Compound, Symmetry, Case, Functional, Remark, Result
"cation-anion co-doped ZrO2 (Sc on 6.25% of metal sites, Cl on 3.12% of anion sites) in the antipolar orthorhombic Pbca phase", -, "stress-free, one quasi-random Zr30Sc2O62Cl2 cell", PBEsol, not checked against measurements, ΔE vs. Pca2_1 -14.7 meV per formula unit
"MoO2Br2(ads) → MoOBr2(ads) + O(ads) on Mo3Si(110) (Si termination, Cl precoverage 7.4 nm⁻²)", -, 1.35 nm² cell, harmonic transition-state theory on RPBE//rev-vdW-DF2, "the layer rearranges into a higher form than its reference, and a lower one may exist; the saddle has no imaginary mode on a rigid slab; may be too fast, as any rise to the separated fragments isn't counted", "log10(k_1/s⁻¹), forward step, T = 200 °C -9.9; log10(k_1/s⁻¹), forward step, T = 300 °C -6.1; log10(k_1/s⁻¹), forward step, T = 400 °C -3.5"
amorphous In-Ga-Zn-O (In:Ga:Zn = 3:1:1), -, "O atom (bonded to 2 In and 1 Ga at 1.82 to 2.33 Å), defect-free, quenched sample 5", r2SCAN, such values missed their lab check; a learned potential made the glass, ¹⁷O NMR quadrupolar coupling parameter C_Q 5.23 MHz; EFG asymmetry parameter η 0.23
tetragonal SrTiO3, I4/mcm, "Co substituting for Ti, charge -1, spin 2, about C1 symmetry, nucleus: O with 1 Ti at 1.87 Å, 1 Co at 2.02 Å and 2 Sr at 2.66 to 2.67 Å, 2.02 Å from the atom with the most spin", HSE06, the ground state is unsure; some of the distortion may be the host's own, ¹⁷O A_iso -14.5 MHz; anisotropic part b of the ¹⁷O hyperfine interaction (A∥ = a_iso + 2b) -2.57 MHz; electric quadrupole interaction constant eQV_zz/h of O-17 -1.85 MHz; EFG asymmetry parameter η 0.03; spin-up minus spin-down electron count in the atom's Voronoi cell 0.105 electrons; spin-up minus spin-down s occupation in the atom's PAW sphere 0.007 electrons
vitreous Al2SiO5, -, "one Kr atom, at one cell's lowest site, centred 2.42 Å from the nearest atom of the undisturbed glass, closest contact Kr to O 2.79 Å, at rest", r2SCAN+rVV10, a learned potential made the glass; bonds of the glass change, Bader atomic charge Q(Kr) 0.01 e; maximum displacement magnitude among the glass matrix atoms 0.39 Å; distortion energy of the glass matrix 0.31 eV
"p(2×2)-O/Ir(111) (0.25 ML, fcc hollow)", -, "N atom (bonded to 2 C and Al; one of 3 alike) of intact adsorbed Al(NMe2)3, coverage 0.98 per nm²", PBEsol ΔSCF on r2SCAN+rVV10 geometries, not checked against measurements, "core-level N 1s binding-energy shift (relative to N bonded to 2 C and Al in gaseous Al(NMe2)3, after adding the adsorbate-free surface's work function) 0.03 eV"
β-Si3N4(0001) with 6.0 NH2 and 6.0 NH per nm², -, "band of the Si-N stretch of NH2 bonded to Hf and Si (mixed with the motion of the slab's own bonds; 5 modes per cell) at the reacting site before the step N-HfCl3* + NH3 → N-HfCl2(NH2)* + HCl (earlier: HfCl4 binds at N-H and loses Cl as HCl), 1.5 nm² cell", r2SCAN+rVV10, not checked against measurements, absolute IR intensity A per cell (E-field perpendicular to the surface) 160 km/mol
ruthenium silicide (RuSi), Pm-3m, interstitial Sn, optB86b-vdW on r2SCAN geometries, not checked against measurements; it pushes an atom of Si off its site, Sn defect formation energy (reference: elemental bulk Sn) 7.88 eV